Simulation summary

PBEsol ΔSCF on r2SCAN+rVV10 geometries predicts that a surface O atom (bonded to H and 2 Hf; donating an H bond to O; 0.2 Å below the adsorbate-free surface's top heavy atom) beside the adsorbed product of the step O-HfCl3* + H2O → O-HfCl2(OH)* + HCl (earlier: HfCl4 binds at O-H and loses Cl as HCl) on hydroxylated monoclinic HfO2(001), with 7.6 bridging OH per nm² (coverage 0.95 per nm²) (remark: its lab check passed, but had no case like this; the product may have lower forms) has an O 1s binding energy (referenced to the vacuum level of the adsorbate-free surface, calibrated to one measured line) of 536.26 eV and an oxygen 1s core-electron binding energy shift (ΔCEBE) from the same level in the substrate of 0.86 eV.
PBEsol ΔSCF on r2SCAN+rVV10 geometries gives a surface O atom (bonded to 2 Si, and to Zr of the adsorbate; 0.6 Å below the adsorbate-free surface's top heavy atom) beside intact adsorbed Zr(NEtMe)4 on dried amorphous SiO2, with strained, exposed Si and 1.4 free OH per nm² (coverage 0.69 per nm²) (remark: its lab check passed, but had no case like this; one small patch, and a learned potential made the glass; the surface is metastable, as it has a lower form; at best metastable, as a reacted form is lower) an O 1s binding energy (referenced to the vacuum level of the adsorbate-free surface, calibrated to one measured line) of 537.02 eV and an oxygen 1s core-electron binding energy shift (ΔCEBE) from the same level in the substrate of -1.15 eV.